DFT results

At the PBEsol on rescaled r²SCAN geometries level, a pair of substitutional manganese atoms on the Mo sublattice of cubic molybdenum [Im3̄m] (108-site supercell, 3.11 Å apart on lattice sites 3.15 Å apart, 4 shared host neighbours, parallel moments) (remark: the same calculation in r2SCAN missed its lab check on indium's pairs in Cu and Ag; the functionals find different magnetic states) shows an E_bind (> 0 attractive, < 0 repulsive) of -0.024 eV.
At the HSE06+rVV10 on r²SCAN+rVV10 geometries level, single Pb atom on unsupported 1H-phase MoS₂ monolayer with one substitutional O at an upper-face S site (remark: the same calculation in r2SCAN+rVV10 missed its lab check) shows a binding energy at the most stable site, relative to the free atom (positive = bound) of 1.27 eV, an ETS (through-sheet penetration, free atom = 0) of 4.75 eV, an energy at the most stable site relative to an adatom on the pristine sheet of -0.16 eV and a transition-state energy of through-layer migration, adatom on the pristine layer as reference of 5.85 eV.
At the PBEsol on rescaled r²SCAN geometries level, a pair of substitutional copper (replacing ruthenium) and interstitial hydrogen atoms in hexagonal ruthenium [P6₃/mmc] (4.27 Å pair in a 96-site cell, 1 host atom common to both first shells, H–Ru coordination number 6) (remark: not checked against measurements) shows an E_bind (> 0 attractive, < 0 repulsive) of -0.006 eV.
According to RPBE on rescaled r²SCAN geometries, the C-C pair (interstitial C) in Co [Fm-3m] (108-site supercell, 2.68 Å apart, sharing 2 host neighbours, each C beside 6 Co) (remark: not checked against measurements) has an E_bind (> 0 attractive, < 0 repulsive) of -0.092 eV.
According to RPBE on rescaled r²SCAN geometries, a pair of substitutional titanium (replacing aluminum) and interstitial carbon atoms in cubic ruthenium aluminide [Pm3̄m] (isostructural with CsCl, 108 atomic sites per supercell) (remark: not checked against measurements) has an E_bind for the most energetically favourable geometry found (positive if bound) of 0.045 eV.
At the r²SCAN level, the H-O interstitial pair in cubic niobium [Im3̄m] (supercell of 108 sites, pair distance 4.08 Å, 1 shared host neighbour, H with 4 and O with 6 neighbouring Nb) (remark: not checked against measurements) shows an E_bind (> 0 attractive, < 0 repulsive) of 0.059 eV.
According to r²SCAN, a pair of substitutional titanium (replacing rhodium) and interstitial hydrogen atoms in cubic rhodium [Fm3̄m] (supercell of 108 sites, pair distance 2.07 Å, 4 shared host neighbours, H with 5 neighbouring Rh) (remark: not checked against measurements) has an E_bind (> 0 attractive, < 0 repulsive) of 0.029 eV.
At the r²SCAN level, the pair formed by an off-center F_Ir substitutional defect and an interstitial C atom in cubic iridium [Fm3̄m] (108-site cell, pair separation 2.44 Å, no common host neighbours, C with 5 and F with 3 Ir neighbours) (remark: not checked against measurements; may include binding to the vacancy beside F; the interaction reaches far, so further shells and periodic images may matter) shows an E_bind (> 0 attractive, < 0 repulsive) of 1.098 eV.
According to rev-vdW-DF2 on r²SCAN+rVV10 geometries, Cs single atom + V_S(top) in free-standing 1T-HfS₂ monolayer (remark: the same calculation in r2SCAN+rVV10 missed its lab check) has a binding energy at the most stable site, relative to the free atom (positive = bound) of 2.63 eV and an energy at the most stable site relative to an adatom on the pristine sheet of 0.22 eV.
At the r²SCAN+rVV10 level, a defect-free freestanding 1H-WSe₂ monolayer with one F atom on it (remark: barely checked against measurements) shows a binding energy at the most stable site (relative to the free atom, positive if bound) of 1.52 eV and an adsorption energy referenced to ½ F₂, at the deepest site of -0.68 eV.
At the PBEsol on rescaled r²SCAN geometries level, the Si-O pair (Si on Al's site and O off-centre on a vacant Ni site) in NiAl [Pm-3m] (CsCl type structure, 108-site supercell, 3.79 Å apart, on lattice sites 4.75 Å apart, sharing 1 host neighbour, O beside 4 Al and 1 Ni) (remark: not checked against measurements; may include binding to the vacancy beside O) shows an E_bind (> 0 attractive, < 0 repulsive) of 0.053 eV.
According to RPBE on rescaled r²SCAN geometries, the Mn-F pair (Mn on Al's site and F off-centre on a vacant Al site) in Al [Fm-3m] (108-site supercell, 4.26 Å apart, on lattice sites 2.82 Å apart, sharing no host neighbours, F beside 3 Al) (remark: the same calculation in r2SCAN missed its lab check on indium's pairs in Cu and Ag; may include binding to the vacancy beside F; may not be converged with the k-mesh) has an E_bind (> 0 attractive, < 0 repulsive) of -0.100 eV.
According to PBEsol on rescaled r²SCAN geometries, the O-S interstitial pair in tetragonal copper dialuminide [I4/mcm] (θ-phase supercell with 96 sites, d(O–S) = 4.47 Å, no host neighbors in common, O–Al CN = 4, S–Al CN = 4) (remark: not checked against measurements; the lone S has another site of nearly the same energy) has an E_bind (> 0 attractive, < 0 repulsive) of -0.110 eV.
According to rev-vdW-DF2 on r²SCAN+rVV10 geometries, one Pt atom on free-standing monolayer 1H-MoS2 with one S vacancy in the upper face, at 4% biaxial tension (remark: the same calculation in r2SCAN+rVV10 missed its lab check) has a binding energy at the most stable site, relative to the free atom (positive = bound) of 6.11 eV, an ETS (through-sheet penetration, free atom = 0) of -2.35 eV, an energy at the most stable site relative to an adatom on the pristine sheet of -2.75 eV and a transition-state energy of through-layer migration, adatom on the pristine layer as reference of 1.02 eV.
At the RPBE on r²SCAN+rVV10 geometries level, one Ga atom on free-standing monolayer InSe with one Se vacancy in the upper face (remark: the same calculation in r2SCAN+rVV10 missed its lab check; a lower state that displaces an atom of the sheet isn't counted) shows a binding energy at the most stable site, relative to the free atom (positive = bound) of 1.05 eV and an energy at the most stable site relative to an adatom on the pristine sheet of -0.27 eV.
At the HSE06+rVV10 on r²SCAN+rVV10 geometries level, lone hafnium adatom on suspended monolayer 1H-MoTe₂ with a molybdenum monovacancy (remark: the same calculation in r2SCAN+rVV10 missed its lab check) shows a binding energy at the most stable site, relative to the free atom (positive = bound) of 11.70 eV and an energy at the most stable site relative to an adatom on the pristine sheet of -9.49 eV.
According to RPBE on r²SCAN+rVV10 geometries, Zr single atom on pristine GaSe monolayer, free-standing (remark: the same calculation in r2SCAN+rVV10 missed its lab check; may not be converged; the atom pulls one of the sheet's from its place) has a binding energy at the most stable site, relative to the free atom (positive = bound) of 4.75 eV and an ETS (through-sheet penetration, free atom = 0) of -2.09 eV.
According to HSE06+rVV10 on r²SCAN+rVV10 geometries, one Sr atom on free-standing monolayer 1H-MoSe2 with a vacancy of one Mo and all its six Se neighbours (remark: the same calculation in r2SCAN+rVV10 missed its lab check; the empty opening is metastable) has a binding energy at the most stable site, relative to the free atom (positive = bound) of 5.31 eV, an ETS (through-sheet penetration, free atom = 0) of -4.99 eV, an energy at the most stable site relative to an adatom on the pristine sheet of -4.00 eV and a transition-state energy of through-layer migration, adatom on the pristine layer as reference of -3.69 eV.
According to r²SCAN+rVV10, single Sn atom on unsupported 1H-phase MoSe₂ monolayer with one substitutional O at an upper-face Se site (remark: this method missed its lab check) has a binding energy at the most stable site, relative to the free atom (positive = bound) of 1.45 eV, an ETS (through-sheet penetration, free atom = 0) of 2.92 eV, an energy at the most stable site relative to bulk Sn of 1.94 eV, an energy relative to bulk Sn at the transition state for passing through of 6.31 eV, an energy at the most stable site relative to an adatom on the pristine sheet of -0.33 eV and a transition-state energy of through-layer migration, adatom on the pristine layer as reference of 4.04 eV.
According to RPBE on r²SCAN+rVV10 geometries, one Sr atom on free-standing graphene bearing a double vacancy with 4 rim substitutions alternating between N and O (remark: the same calculation in r2SCAN+rVV10 missed its lab check) has a binding energy at the most stable site, relative to the free atom (positive = bound) of 2.70 eV, an ETS (through-sheet penetration, free atom = 0) of -1.20 eV, an energy at the most stable site relative to an adatom on the pristine sheet of -2.33 eV and a transition-state energy of through-layer migration, adatom on the pristine layer as reference of -0.84 eV.
According to rev-vdW-DF2 on r²SCAN+rVV10 geometries, one Nb atom on free-standing monolayer 1H-MoSe2 with a vacancy of one Mo and three of its Se neighbours (cut from the upper face) (remark: the same calculation in r2SCAN+rVV10 missed its lab check) has a binding energy at the most stable site, relative to the free atom (positive = bound) of 8.52 eV, an ETS (through-sheet penetration, free atom = 0) of -8.23 eV, an energy at the most stable site relative to an adatom on the pristine sheet of -6.06 eV and a transition-state energy of through-layer migration, adatom on the pristine layer as reference of -5.77 eV.
According to rev-vdW-DF2 on r²SCAN+rVV10 geometries, lone scandium atom on a free-standing one-layer 1H-MoSe₂ membrane with a small pore of two neighbouring missing Se columns (remark: the same calculation in r2SCAN+rVV10 missed its lab check) has a binding energy at the most stable site, relative to the free atom (positive = bound) of 5.58 eV, an ETS (through-sheet penetration, free atom = 0) of -4.18 eV, an energy at the most stable site relative to an adatom on the pristine sheet of -3.70 eV and a transition-state energy of through-layer migration, adatom on the pristine layer as reference of -2.29 eV.
According to r²SCAN+rVV10, single Sr atom on freestanding monolayer 1H-WS₂ with one W and three adjacent S atoms removed from the upper face (remark: this method missed its lab check) has a binding energy at the most stable site, relative to the free atom (positive = bound) of 4.28 eV, an ETS (through-sheet penetration, free atom = 0) of -2.18 eV, an energy at the most stable site relative to bulk Sr of -2.30 eV, an energy relative to bulk Sr at the transition state for passing through of -0.20 eV, an energy at the most stable site relative to an adatom on the pristine sheet of -3.02 eV and a transition-state energy of through-layer migration, adatom on the pristine layer as reference of -0.93 eV.
According to rev-vdW-DF2 on r²SCAN+rVV10 geometries, a lone Si atom on a substrate-free monolayer of hexagonal BN with one vacant B site (remark: barely checked against measurements) has a binding energy at the most stable site (relative to the free atom, positive if bound) of 11.64 eV and an energy relative to an adatom on the pristine sheet, at its deepest site of -10.86 eV.